Zr3Ti3GaSb2 (P-62m, hexagonal), neutral point defect V(Zr), 27-atom cell, from the pure elements by DFT (r2SCAN) -> energy of formation 3.23 eV
HfTaS2Te2 (P3m1, trigonal), neutral point defect Ta(Te) (next to 3 Ta), 24-atom cell, from the pure elements by r2SCAN+rVV10 (remark: doubtful: it includes the strain energy of another functional's geometry) -> energy of formation 3.09 eV